Simulation summary

We ran WC on Cr5Al (space group #12) (remark: doubtful: it includes the strain energy of another functional's geometry) and found that its formation energy is 0.0 eV/atom.
We ran TASK on C5H8NO3PS (space group #14) (P = 3 GPa) (remark: doubtful) and found that its mean electron effective mass is 7.13 m_e.